Crystal  System  Functional  Remark  Standard deviation of the whole ESR pattern from In, Ga and H hyperfine splittings (mean over 11 sites) [mT]  Standard deviation of the whole ESR pattern from In, Ga and H hyperfine splittings (lowest of 11 sites) [mT]  Standard deviation of the whole ESR pattern from In, Ga and H hyperfine splittings (highest of 11 sites) [mT]  Scatter (1σ) of the standard deviation of the whole ESR pattern from In, Ga and H hyperfine splittings (over 11 sites) [mT]
amorphous phase of InGaZnO4 (270 K/ps quench)  O vacancy holding one H (charge 0; with one electron trapped on metals)  LAK on r2SCAN geometries  not checked against measurements; a learned potential made the glass; such forms are almost never the stable ones; some sites may ionize in a larger cell; some sites aren't minima in HSE06  446.5  103.3  757.4  221.1